Simulation summary

- bare TiN(100), S atom (in CH3O2S; bonded to 2 O and C) of reacted MeSO3H (split into CH3O2S (on Ti) and OH (on Ti)), coverage 0.86 per nm²: r2SCAN ΔSCF on r2SCAN+rVV10 geometries (remark: its lab check passed, but had no case like this; other products may be lower) core-level S 2p3/2 binding energy (from the Fermi level, calibrated to one measured line) 167.05 eV
- SiO2 on the polar faces of 4H-SiC (model 3), C atom (bonded to 3 Si at 1.78 to 1.79 Å; 0.0 Å from the defect's centre; 0.8 Å into the 4H-SiC from the interface at the C face (000-1) of 4H-SiC) at a C dangling bond (backed by three Si) (charge -1; 0.8 Å into the 4H-SiC from the interface at the C face (000-1) of 4H-SiC) in a stack: PBEsol ΔSCF on HSE06 geometries (remark: atoms' shifts narrowly missed their lab check; one small model of the interface) core-level C 1s binding-energy shift (relative to the mean line inside the 4H-SiC without the defect) -2.15 eV, initial-state part of the C 1s shift (relative to the mean line inside the 4H-SiC without the defect) -2.13 eV, final-state (screening) part of the C 1s shift (relative to the mean line inside the 4H-SiC without the defect) -0.02 eV
- thermal atomic layer deposition of Al<sub>3</sub>Ta from Ta(CH<sub>3</sub>O)<sub>5</sub> followed by AlH(CH<sub>3</sub>)<sub>2</sub> on the Al-terminated Al<sub>3</sub>Ta(110) surface, doses: 10 Pa for 2 s then 100 Pa for 10 s, with 5 s purges: a mean-field microkinetic model on r2SCAN+rVV10//rev-vdW-DF2 (worse than guessing on published processes) (remark: this model missed its lab check; the model has no sink for the precursor's carbon, so any that stays limits growth; saturation is unsure, as dense layers rebuild the surface; no growth of Al3Ta, with solid Al2O3 favoured; that may be false, as this functional puts deposition too far uphill; the co-reactant alone keeps depositing its own metal) net Al growth per cycle (200 °C) 0.33 atoms/nm², net Ta growth per cycle (200 °C) 0.11 atoms/nm²
- Rh(CH<sub>2</sub>CHCH)(CO)<sub>2</sub> adsorbed on O-precovered Rh(111) with 9.9 O atoms per nm², lateral cell area: 1.01 nm²: r2SCAN+rVV10//rev-vdW-DF2 (remark: the same calculation in rev-vdW-DF2 missed its lab check on clean surfaces; the layer rearranges into a higher form than its reference, and a lower one may exist; the search may have missed a lower arrangement of the layer; the slab's lower magnetic state isn't used) formation energy (against Rh(s), CH4(g), H2O(g) and H2(g)) 7.68 eV
- hydroxylated wurtzite ZnO(0001), with 5.6 bridging OH per nm², surface O atom (bonded to H and 2 Zn; donating an H bond to O; 0.2 Å above the adsorbate-free surface's top heavy atom; one of 2 alike) beside the adsorbed product of the step OH* + MeSO3H → O3SMe* + H2O, coverage 0.92 per nm²: HSE06 ΔSCF on r2SCAN+rVV10 geometries (remark: its lab check passed, but had no case like this; the slab has an unscreened polarization field; the slab's own field lowers the top's lines by roughly 0.2 eV against the substrate's; the product may have lower forms) core-level O 1s binding energy (from the vacuum level of the adsorbate-free surface, calibrated to one measured line) 533.76 eV, core-level O 1s binding-energy shift (relative to the substrate's own line) 0.65 eV
- surface decomposition of SiHI* to SiH* + I* on the Si termination of tetragonal-phase MoSi<sub>2</sub>(112): harmonic transition-state theory on rev-vdW-DF2 (remark: this method missed its lab check on barriers; the surface itself rearranges) log10 of the forward rate constant in s⁻¹ (200 °C) 11.6, log10 of the forward rate constant in s⁻¹ (300 °C) 11.8, log10 of the forward rate constant in s⁻¹ (400 °C) 12.0, log10 of the backward rate constant in s⁻¹ (300 °C, per site at unit coverages) 8.7
- gaseous BCl2, name: boron dichloride: ωB97X-D3(BJ) B-Cl distance (center to ligand) 1.723 Å, Cl-B-Cl angle 125 degrees
- aniline adsorbed on β-Si3N4(0001) with 6.0 OH and 6.0 NH per nm², not dissociated, surface concentration 0.67E14 cm-2: HSE06-D3//r2SCAN+rVV10 (remark: not checked against measurements; the surface is metastable, as it has a lower form) adsorption energy (negative if bound) -0.83 eV
- layered hexagonal phase of Al<sub>0.67</sub>Sc<sub>0.33</sub>N with a lanthanum cation fraction of 16.7%, constrained to stay flat, Al<sub>24</sub>Sc<sub>16</sub>La<sub>8</sub>N<sub>48</sub> SQS supercell, one configuration, coherent with wurtzite (0001) at 0% biaxial strain: DFT-PBEsol (remark: not checked against measurements) energy relative to the wurtzite film 215.0 meV per formula unit
- dissociation of Al(CH<sub>3</sub>CH(CH<sub>2</sub>)CH<sub>3</sub>)(CH<sub>3</sub>)* into Al(CH<sub>3</sub>)* and CH<sub>3</sub>CH(CH<sub>2</sub>)CH<sub>3</sub>* on Al-terminated Al<sub>3</sub>Ti(110): RPBE//rev-vdW-DF2 (remark: this method puts whole depositions too far uphill) reaction energy (each species adsorbed separately) -0.06 eV
- bare Ru(0001), reaction Hf(OtBu)4 → C16H35HfO4* + H* (by C-H scission; Hf(OtBu)4 = tetrakis(tert-butoxo)hafnium) at a full inhibitor layer of acetic acid (bound by AcOH → C2H3O2* + ½ H2; 7.6 per nm²), less one molecule per cell,, 1.57 nm² cell, gas at 10 Pa: transition-state theory on r2SCAN+rVV10 (remark: not checked against measurements; assumes that the H is carried off; with estimated vibrations) log10 of the net rate per site in s⁻¹, ignoring competing reactions (150 °C) -17.0, log10 of the net rate per site in s⁻¹, ignoring competing reactions (250 °C) -14.9, log10 of the net rate per site in s⁻¹, ignoring competing reactions (350 °C) -13.4
- SiH<sub>4</sub> on F-passivated α-Al<sub>2</sub>O<sub>3</sub>(0001) with 5.1 terminal and 5.1 bridging F per nm², not dissociated, surface concentration 0.73E14 cm-2: r2SCAN+rVV10 shortest nonbonded distance from adsorbate H to surface Al 2.72 Å, largest change in Si-H bond length on adsorption 0.014 Å
- monoclinic HfO<sub>2</sub> (P2<sub>1</sub>/c, monoclinic), substitutional C impurity at the O site complexed with a substitutional Sr impurity at the Hf site, charge +4, at a 3-fold site of O, C1 symmetry, local vibrational mode: the highest of 4, mainly a stretch of O-C: HSE06 at r2SCAN's lattice (remark: its lab check passed, but had no case like this) harmonic wavenumber 1542 cm-1
- Pca2₁ HfO<sub>2</sub> with 6.25% Bi on cation sites, compensated by vacancies on 1.56% of O sites, fully relaxed Hf<sub>30</sub>Bi<sub>2</sub>O<sub>63</sub> supercell, one special quasi-random structure: r2SCAN+rVV10 (remark: not checked against measurements) lattice constant a 5.265 Å, lattice constant b 5.034 Å, lattice constant c 5.077 Å
- wurtzite Al<sub>0.67</sub>Sc<sub>0.33</sub>N(0001) film sandwiched between Ti-terminated TiN(111) electrodes under short-circuit conditions, monodomain ordered-alloy ferroelectric (zigzag minority-cation chains) 12 cation layers thick, B1 TiN constrained to its in-plane lattice, abrupt interfaces: r2SCAN+rVV10 (remark: not checked against measurements) mean out-of-plane polar cation-anion offset in the bulk 0.50 Å
- reorganized amorphous SiO<sub>2</sub> surface with OH termination after HF adsorption to a coverage of 5.5 nm⁻², A = 1.45 nm² per surface cell: r2SCAN+rVV10 (remark: a rebuilt layer, which a real surface needn't reach; from a provisional projection; one patch of a glass that a learned potential made) mean ICOHP of the intact back bonds to O before the modification (lifted surface Si bonded to 3 F of the added atoms) -9.05 eV, mean ICOHP of the intact back bonds to O after the modification (lifted surface Si bonded to 3 F of the added atoms) -8.43 eV